Calculated properties

With PBEsol, we obtain for L12 Cu3Ag (in the PdCu3 lattice) a min. optical phonon freq. at Γ (imag. as negative) of 146.8 cm^-1.
Calculations on EuSb2O4I [#123] with HSE06 (remark: without LO-TO splitting) yield a highest optical phonon frequency at Γ of 547 cm^-1.
Calculations on MgHg2ZnSe4 [R3m] (+0.8% uniaxial strain along [0001]) with rVV10 yield a volume of 28 Å^3/atom.
Calculations on ZnAuBa4 [#123] (in the Ba4CuZn lattice) with PET-OMat-S (machine-learned potential) yield a min. optical phonon freq. at Γ (imag. as negative) of 18.76 cm^-1.